DFT results

| crystal | space group | case | functional | remark | result | lab value |
|---|---|---|---|---|---|---|
| ordered SnS1.5Se0.5 | No. 46 | - | DFT (PBE) | - | computed E_g 0.8 eV | - |
| LiPtF6 | No. 148 | neutral F_{i}, 32-atom cell, from the pure elements | DFT (PBEsol) | - | E_form 1.3 eV | - |
| WC-type NbN | P-6m2 | (11-20) surface, 7.4 Å film | DFT (PBEsol) | - | density of states within about 0.2 eV of the Fermi energy 0.570 states/eV per atom | - |
| B20 cobalt monosilicide (001) surface | - | 4.4 Å film | DFT (PBE) | - | work function Φ 4.6 eV | CoSi (P213): work function = 4.87 eV (polycrystal) |
| Sr3As4 | Fdd2 | (010) surface, 4.4 Å film | rev-vdW-DF2 | - | electron affinity χ 2.5 eV | - |
| ordered Si0.5Ge0.5 | No. 44 | P_{Ge}, under +1.2% of biaxial strain in the (110) plane, 1 in 16 | GFN1-xTB (tight binding) | - | computed widest gap in the density of states around E_F 0.246 eV; computed energy gap between occupied and unoccupied states 0.000 eV | Si0.5Ge0.5 (alloy, amorphous): optical gap = 1.45 eV (film, hydrogenated a-Si,Ge:H, about 50 at.% Ge, glow discharge, Tauc plot) |
| TiTaC | No. 74 | - | DFT (PBEsol) | - | length of lattice vector a 6.165 angstrom; cell length b 6.197 angstrom; lattice constant c 8.283 angstrom | - |
| Ga4Al2As3P3 | P1 | - | PBEsol+D3 | - | volume per atom 21 Å³ per atom | - |
| AuCuFe2Bi2 (001) surface | No. 115 | 7.6 Å film | DFT (PBE) | - | density of states within about 0.2 eV of the Fermi energy 1.040 states/eV per atom; spin polarisation of the electronic states near the Fermi level -62.71 %; highest spin magnetic moment among all atomic sites 2.655 Bohr magnetons | - |
| ScGaAlN3 (11-20) surface | No. 156 | 6.4 Å film | DFT (PBE) | doubtful: it includes the strain energy of another functional's geometry | surface energy 1.5 J m⁻² | - |
| Ta3NbSi4C8 | No. 156 | - | DFT (PBE) | - | length of lattice vector a 3.223 angstrom; lattice constant c 22.02 angstrom | - |
| Mn2AlSb | - | film with its surfaces parallel to the (100) planes, about 10 Å thick (on the ordered crystal's own axes), with Bi for the outermost Sb | r2SCAN meta-GGA | - | work function Φ 4.1 eV | - |